SiH3CH3* → SiH2CH3* + H* on the Ni-terminated (100) surface of δ-Ni2Si (b < a < c setting) with 7.6 CH3/nm² preadsorbed, supercell area of 1.05 nm²
functional: r2SCAN+rVV10//rev-vdW-DF2
remark: the same calculation in rev-vdW-DF2 missed its lab check on clean surfaces' barriers; the surface itself rearranges; the layer rearranges into a higher form than its reference, and a lower one may exist; the search may have missed a lower arrangement of the layer; getting through the layer probably has a higher barrier
reverse activation energy relative to the separately adsorbed products: 0.25 eV

reaction WOF4* + Si* → WOF3* + SiF* on Si-terminated tetragonal WSi2(112) precovered with 12.9 O per nm², supercell area of 1.24 nm²
functional: rev-vdW-DF2
remark: this method missed its lab check on clean surfaces' barriers; the surface itself rearranges; the layer rearranges into a higher form than its reference, and a lower one may exist; the barrier may be too high, as the path starts above the reactants' lowest state; may include a further rebuilding of the surface
reverse activation energy relative to the separately adsorbed products: 2.96 eV

N2O* → NO* + N* on Mo(110) precovered with 2.9 (CH3)3CN/nm², supercell area of 1.75 nm²
functional: optB88-vdW//rev-vdW-DF2
remark: the same calculation in rev-vdW-DF2 missed its lab check on clean surfaces' barriers
reverse activation energy relative to the separately adsorbed products: 2.66 eV
apparent activation barrier, referenced to the gas-phase reactant: -2.41 eV

the reaction Si3H8* → SiH3SiH2* + SiH3* on Ru/Si-terminated CsCl-type RuSi(110) precovered with 3.1 PF3 per nm², 0.97 nm² cell
functional: RPBE//rev-vdW-DF2
remark: an adsorbate has partly split; the saddle has no imaginary mode on a rigid slab; the barrier may be too low, as DFT didn't follow the whole path
reverse activation energy relative to the separately adsorbed products: 2.08 eV

reaction Rh(CH3C(O)CHC(CH2)O)(acac)2* → Rh(acac)2* + CH3C(O)CHC(CH2)O* on Rh(111) precovered with 23.5 B per nm², 1.57 nm² cell, acac: acetylacetonate
functional: RPBE//rev-vdW-DF2
remark: the surface itself rearranges; the layer rearranges into a higher form than its reference, and a lower one may exist; the layer has a lower arrangement that the search missed; counts from the reactant's rearranged layer; the search may have missed a lower arrangement of the layer
reverse activation energy relative to the separately adsorbed products: 2.77 eV

reaction MoBr4* + Si* → MoBr3* + SiBr* on Si-terminated Mo3Si(110) precovered with 17.7 Si per nm², supercell area of 1.35 nm²
functional: optB88-vdW//rev-vdW-DF2
remark: the same calculation in rev-vdW-DF2 missed its lab check on clean surfaces' barriers; the surface itself rearranges; an adsorbed state may be short-lived; the barrier may be too high, as the path starts above the reactants' lowest state; the search may have missed a lower arrangement of the layer; a lower path, on which other bonds change too, may exist; the barrier may be too low, as DFT didn't follow the whole path; DFT didn't follow the whole path
reverse activation energy relative to the separately adsorbed products: 2.30 eV

surface reaction Si3H8* → SiH3SiH2* + SiH3* over Si-terminated tetragonal MoSi2(112) pre-covered by 5.6 I atoms per square nanometre, supercell area of 1.24 nm²
functional: optB88-vdW//rev-vdW-DF2
remark: the same calculation in rev-vdW-DF2 missed its lab check on clean surfaces' barriers; the surface itself rearranges; the layer rearranges into a higher form than its reference, and a lower one may exist; the barrier may be far too high, as the path may not begin at the reactant's lowest pose; the search may have missed a lower arrangement of the layer; only an estimate, as no saddle converged
reverse activation energy relative to the separately adsorbed products: 2.34 eV

reaction EtCpH* → (EtCp)* + H* on Si-terminated NiSi2(111) precovered with 13.0 Si per nm², 1.15 nm² cell, EtCpH: 1-ethylcyclopentadiene
functional: rev-vdW-DF2
remark: this method missed its lab check on clean surfaces' barriers; the surface itself rearranges; the layer rearranges into a higher form than its reference, and a lower one may exist; the barrier may be too high, as the path starts above the reactants' lowest state
reverse activation energy relative to the separately adsorbed products: 1.15 eV

SiH3CH3* dissociation to SiH2CH3* and H* on C6H6-precovered (1.7 nm⁻²), Si-terminated C54-TiSi2(111), supercell area of 1.82 nm²
functional: optB88-vdW//rev-vdW-DF2
remark: the same calculation in rev-vdW-DF2 missed its lab check on clean surfaces' barriers
reverse activation energy relative to the separately adsorbed products: 0.38 eV

SiHCl3* → SiHCl2* + Cl*, Ni/Si-terminated NiSi(111), 1.9 acac nm⁻² precoverage, 1.54 nm² cell, acac: acetylacetonate
functional: RPBE//rev-vdW-DF2
remark: the path may rise further; only an estimate, as no saddle converged
reverse activation energy relative to the separately adsorbed products: 1.77 eV
apparent activation barrier, referenced to the gas-phase reactant: 1.25 eV

SiH2I2* dissociation to SiH2I* + I* on the Co/Si termination of CoSi(100), EtCp-precovered at 1.9 nm⁻², supercell area of 1.56 nm²
functional: RPBE//rev-vdW-DF2
remark: the barrier may be too low, as DFT didn't follow the whole path
reverse activation energy relative to the separately adsorbed products: 1.37 eV
apparent activation barrier, referenced to the gas-phase reactant: -0.14 eV

elementary step SiH3Cl* → SiH3* + Cl* on the F-precovered (5.1 per nm²) Si-terminated IrSi(011) surface, axes b < a < c, supercell area of 1.57 nm²
functional: r2SCAN+rVV10//rev-vdW-DF2
remark: the same calculation in rev-vdW-DF2 missed its lab check on clean surfaces' barriers
reverse activation energy relative to the separately adsorbed products: 2.63 eV
apparent activation barrier, referenced to the gas-phase reactant: 0.98 eV

CH3CH2OH* → CH3CH2O* + H* on Ru(0001) precovered with 5.9 CH3/nm², supercell area of 1.02 nm²
functional: RPBE//rev-vdW-DF2
reverse activation energy relative to the separately adsorbed products: 1.38 eV

the reaction H2O2* → OOH* + H* on Ir(111) precovered with 7.8 CO per nm², 1.03 nm² cell
functional: RPBE//rev-vdW-DF2
remark: the layer rearranges into a higher form than its reference, and a lower one may exist; an adsorbed state may be short-lived
reverse activation energy relative to the separately adsorbed products: 0.38 eV

the reaction H2* → 2 H* on Al/Co-terminated CoAl(110) precovered with 7.7 Cl per nm², 0.91 nm² cell
functional: r2SCAN+rVV10//rev-vdW-DF2
remark: the same calculation in rev-vdW-DF2 missed its lab check on clean surfaces' barriers; the program warned about an electronic state; the slab's lower magnetic state isn't used
reverse activation energy relative to the separately adsorbed products: 2.41 eV
apparent activation barrier, referenced to the gas-phase reactant: 1.06 eV

the reaction SiH3Cl* → SiH3* + Cl* on Si-terminated NbSi2(10-12) precovered with 7.8 CH3O per nm², 1.53 nm² cell
functional: optB88-vdW//rev-vdW-DF2
remark: the same calculation in rev-vdW-DF2 missed its lab check on clean surfaces' barriers; the surface itself rearranges; the layer rearranges into a higher form than its reference, and a lower one may exist; the saddle has no imaginary mode on a rigid slab; the barrier may be too low, as DFT didn't follow the whole path
reverse activation energy relative to the separately adsorbed products: 1.45 eV